Computed values

We ran r²SCAN on La₂RhP [No. 38] and found that its interband ε2 (3 eV) is 14 and its interband ε2 (5 eV) is 9.0.
When Y₃RuGa₃Sn₂ [No. 189] is calculated with r²SCAN, the interband ε2 (3 eV) is 19 and the interband ε2 (5 eV) is 8.6.
We ran r²SCAN on Li₁₅Si₄ [No. 220] and found that its interband ε2 (3 eV) is 9.6 and its interband ε2 (5 eV) is 5.8.
We ran r²SCAN on Nb₂WMo [No. 216] and found that its interband ε2 (3 eV) is 22 and its interband ε2 (5 eV) is 24.
When PrBe₁₃ [No. 226] is calculated with r²SCAN, the interband ε2 (3 eV) is 13 and the interband ε2 (5 eV) is 11.
We ran r²SCAN on La₂Rh₃PtSi₄ [No. 115] and found that its interband ε2 (0.5 eV) is 61, its interband ε2 (0.75 eV) is 51, its interband ε2 (1 eV) is 37, its interband ε2 (1.25 eV) is 26, its interband ε2 (1.5 eV) is 21 and its interband ε2 (2 eV) is 13.
We ran r²SCAN on YbPdIn4 [Cmcm] and found that its interband ε2 (3 eV) is 11 and its interband ε2 (5 eV) is 4.4.
We ran r²SCAN on Pd12PtIn3 [P4/mmm] and found that its interband ε2 (0.5 eV) is 106, its interband ε2 (0.75 eV) is 74, its interband ε2 (1 eV) is 57, its interband ε2 (1.25 eV) is 35, its interband ε2 (1.5 eV) is 29 and its interband ε2 (2 eV) is 18.
We ran r²SCAN on ZrPt₂Zn [No. 59] and found that its interband ε2 (3 eV) is 16 and its interband ε2 (5 eV) is 11.
When Mg₄IrAg₂ [No. 166] is calculated with r²SCAN, the interband ε2 (0.5 eV) is 60, the interband ε2 (0.75 eV) is 42, the interband ε2 (1 eV) is 19, the interband ε2 (1.25 eV) is 15, the interband ε2 (1.5 eV) is 20 and the interband ε2 (2 eV) is 23.
We ran r²SCAN on Cu4Au3 [Immm] and found that its interband ε2 (3 eV) is 6.6 and its interband ε2 (5 eV) is 4.9.
When Hf4C3 [R-3m] is calculated with r²SCAN, the interband ε2 (3 eV) is 10 and the interband ε2 (5 eV) is 8.0.